Computed values

r2SCAN+U+rVV10 predicts that Mn2O3(SeO4) in P-3 has a shear modulus of 31 GPa and a Young's modulus of 75 GPa.
r²SCAN gives the (100) surface of beta-Zn3(PO4)2 an ionization energy of 7.3 eV.
HSE06+D3 predicts that CrAlSb2 in Imm2 (remark: the magnetic order is undecided) has a largest atomic moment of 3.43 μB, a magnetisation of 0.00 T and a lead of parallel spins over the best other order of -13 meV per magnetic atom.
r²SCAN gives KSc9Zr4O2 in P-6m2 a density of 4.01 g/cm³, an energy above competing phases of 88 meV/atom, a cohesive energy of 4.82 eV/atom and a states at Fermi level of 0.64 per eV per atom.
r²SCAN predicts that Li7Ta7WO24 in R3 has a formation energy of -2.9 eV/atom.
HSE gives MgSnF6 in R-3 a calculated least direct gap of 7.80 eV.
r²SCAN gives the (210) surface of β-PbO2 a surface energy of 1.0 J/m2.
r²SCAN predicts that the (100) surface of Ta5WCrC5 in Cmmm has a surface energy of 1.9 J/m2.
QSGW with the vertex gives In2SiO5 in C2/c a band gap by QSGW with the vertex of 5.24 eV and a least direct gap by QSGW with the vertex of 5.29 eV.
r2SCAN+rVV10 gives LiMg4InO6 in Cmmm a shear modulus of 118 GPa and a Young's modulus of 285 GPa.
r2SCAN+rVV10 gives Zr8C2N in C2/m a net magnetic moment of 0.0 μB/atom.
r²SCAN gives W3MoC4 in P-6m2 a density of 13.89 g/cm³ and a states at Fermi level of 0.15 per eV per atom.
r2SCAN+rVV10 predicts that Li9La2Mg3As7 in P-6 has a shear modulus of 34 GPa and a Young's modulus of 84 GPa.
HSE predicts that Y7Cu16BeO32 in P1 has a formation energy of -1.6 eV/atom.
r²SCAN gives MnIrTe in F-43m (elements: metals) an energy of the cheapest swap of two unlike atoms of 1.45 eV.
r2SCAN+U+rVV10 predicts that Na7Fe9O18 in P-1 has a volume of 11 Å³/atom.